Q: What does PET-OMAD-S (machine-learned potential) give for an In dopant on a Sb site (3-fold site) in hexagonal KV3Sb5 (P6/mmm, #191) (substitution level 1/15)?
A: The substitution energy E_sub is 0.5 eV.

Task: estimate the LDA result for a P dopant on a S site in CuAu-type CuInS2 (substitution level 1/16) (remark: doubtful: it includes the strain energy of another functional's geometry).
Answer: substitution energy E_sub 1.4 eV

Q: What does r2SCAN give for Co substituting for Au (next to 4 Ag, 2 Au and 6 Zn) in Au5Ag2Zn5 (C2/m) (1 in 15)?
A: The substitution energy E_sub is 0.9 eV.

Task: estimate the OFR2 result for a W dopant on a Zr site in tetragonal HfZrIr6 (P4/mmm, #123) (substitution level 1/4) (remark: doubtful: it includes the strain energy of another functional's geometry).
Answer: substitution energy E_sub 1.2 eV

Task: estimate the r²SCAN+D3(BJ)-ATM result for a Sb dopant on a Te site in monoclinic AgCuGa2Se2Te2 (C2, #5) (substitution level 1/10).
Answer: substitution energy E_sub 1.1 eV

Task: estimate the r2SCAN result for a Fe dopant on an Ir site (site 2 of 2) in tetragonal RuIr3 (I4/mmm, #139) (substitution level 1/24) (remark: doubtful).
Answer: substitution energy E_sub 0.0 eV

Task: estimate the SevenNet-l3i5 (machine-learned potential) result for a Zn dopant on a Cd site in orthorhombic Ca2CdBi2 (Cmc2_1, #36) (substitution level 1/6).
Answer: substitution energy E_sub 0.2 eV

Task: estimate the PBEsol result for Li substituting for In (11-fold site) in Pt2In3 (P-3m1) (1 in 18) (remark: doubtful).
Answer: substitution energy E_sub -0.3 eV

Task: estimate the PBEsol result for a Zn dopant on a Si site (5-fold site) in orthorhombic MgLa2Cu4Si3 (C222, #21) (substitution level 1/9).
Answer: substitution energy E_sub 1.2 eV

Task: estimate the PBEsol result for a Lu dopant on a Ba site (9-fold site) in trigonal Ba5V5O14 (P-3m1, #164) (substitution level 1/5).
Answer: substitution energy E_sub 1.4 eV

Task: estimate the r2SCAN result for an Al dopant on a Si site (site 1 of 3) in cubic Mn11Si5 (Pm-3m, #221) (substitution level 1/10) (remark: doubtful: the cells may be in different spin or electronic states, so their differences needn't come from the stated change).
Answer: substitution energy E_sub -2.0 eV

Task: estimate the BEEF-vdW result for a Li dopant on a Cu site (site 3 of 3) in tetragonal TiCu3Zn4 (P4/mmm, #123) (substitution level 1/12) (remark: doubtful: it includes the strain energy of another functional's geometry).
Answer: substitution energy E_sub -0.5 eV

Q: What does PBEsol give for an Ag dopant on a Hf site in tetragonal HfNi2Si2 (I4/mmm, #139) (substitution level 1/5)?
A: The substitution energy E_sub is 3.6 eV.

Q: What does r2SCAN give for As substituting for S in a sheet of TaS2 (1 in 24) (remark: doubtful)?
A: The substitution energy E_sub is 1.7 eV.

Q: What does PBEsol give for an In dopant on a Sn site in trigonal LaPtSn (P31m, #157) (substitution level 1/9)?
A: The substitution energy E_sub is 0.1 eV.

Task: estimate the PET-OMat-S (machine-learned potential) result for a Ni dopant on a Pd site in cubic Pd3In7 (Im-3m, #229) (substitution level 1/12).
Answer: substitution energy E_sub 0.8 eV

Task: estimate the AM05 result for Zn substituting for Ag in Au6Ag (P4/mmm) (1 in 4) (remark: doubtful: it includes the strain energy of another functional's geometry).
Answer: substitution energy E_sub -0.4 eV

Task: estimate the r2SCAN result for a Ge dopant on an As site (site 1 of 5) in rhombohedral Ga3Al4P2As5 (R3m, #160) (substitution level 1/15).
Answer: substitution energy E_sub 1.5 eV

Task: estimate the r²SCAN+rVV10 result for Pt substituting for Ni in Ca2NiWO6 (P21/c) (1 in 4).
Answer: substitution energy E_sub 3.8 eV

Task: estimate the PET-OMat-S (machine-learned potential) result for a Na dopant on a Sr site in orthorhombic Sr2Ag4GaSn3 (C222, #21) (substitution level 1/6).
Answer: substitution energy E_sub 1.5 eV

Task: estimate the HSE06 result for a Nb dopant on a Hf site in monoclinic HfTi5N5 (C2/m, #12) (substitution level 1/4) (remark: doubtful: it includes the strain energy of another functional's geometry).
Answer: substitution energy E_sub 1.1 eV

Task: estimate the r2SCAN result for an Al dopant on a Mo site (site 1 of 3) in trigonal Mo3VS3Se5 (P3m1, #156) (substitution level 1/9) (remark: doubtful: it includes the strain energy of another functional's geometry).
Answer: substitution energy E_sub 2.8 eV

Task: estimate the PBEsol result for a N dopant on an O site (2-fold site) in orthorhombic CdPtRh2O6 (Cmmm, #65) (substitution level 1/24).
Answer: substitution energy E_sub 2.7 eV

Q: What does r2SCAN give for an Ag dopant on a Ca site in rhombohedral CaCdC2O6 (R-3, #148) (substitution level 1/4)?
A: The substitution energy E_sub is 7.9 eV.

Q: What does PBEsol give for a Si dopant on a Ga site (4-fold site) in orthorhombic YAu2Ga2 (Cmme, #67) (substitution level 1/12)?
A: The substitution energy E_sub is 0.2 eV.

Q: What does SevenNet-l3i5 (machine-learned potential) give for a Cu dopant on a Ni site in rhombohedral CoNi2Al4 (R-3m, #166) (substitution level 1/8)?
A: The substitution energy E_sub is 1.0 eV.

Task: estimate the HSE06 result for Cd substituting for Nb in NbS (P3m1) (1 in 18).
Answer: substitution energy E_sub 2.5 eV

Task: estimate the WC result for a Hf dopant on a Pt site in pyrite-type PtN2 (substitution level 1/8) (remark: doubtful: it includes the strain energy of another functional's geometry).
Answer: substitution energy E_sub -2.1 eV

Q: What does r²SCAN+SOC give for a Rb dopant on a Cs site in tetragonal CsZn4As3 (P4/mmm, #123) (substitution level 1/4) (remark: doubtful: it includes the strain energy of another functional's geometry)?
A: The substitution energy E_sub is 0.1 eV.

Q: What does AM05 give for a Hg dopant on an Ag site (site 2 of 2) in monoclinic PtAgO2 (P2/m, #10) (substitution level 1/6) (remark: doubtful: it includes the strain energy of another functional's geometry)?
A: The substitution energy E_sub is 0.1 eV.

Task: estimate the PET-OMat-S (machine-learned potential) result for Li substituting for Ga (5-fold site) in LaZnGa3 (I4mm) (1 in 15).
Answer: substitution energy E_sub 0.4 eV

Task: estimate the PBEsol result for a Zn dopant on a Hg site in monoclinic Sr2HgO2Br2 (C2/m, #12) (substitution level 1/4).
Answer: substitution energy E_sub -1.4 eV